{"compound": "Heusler AgAuZn2", "method": "r2SCAN, for the best-conducting or the mean polarisation", "energy of the lowest plasmon for the best-conducting or the mean polarisation [eV]": 11.54}
{"compound": "ZnC2N3", "space_group": "C2/m, no. 12", "method": "r2SCAN+rVV10", "Debye mean of the sound speeds [km/s]": 1.93, "highest sound speed in any direction [km/s]": 7.99, "lowest sound speed in any direction [km/s]": 1.08, "acoustic impedance of a polycrystal [MRayl]": 8.8, "least lattice thermal conductivity at 300 K by Cahill's model [W/(m K)]": 0.65}
{"compound": "Sn2Sb2Te5", "space_group": "R-3m, no. 166", "method": "r2SCAN+rVV10", "calculated Kane energy of the transition across the least direct gap [eV]": 0.54, "calculated height of the onset of absorption above the band gap [eV]": 0.11}
{"compound": "BaAg2Te2", "space_group": "P-3m1, no. 164", "method": "r2SCAN+rVV10", "calculated least direct gap [eV]": 1.40}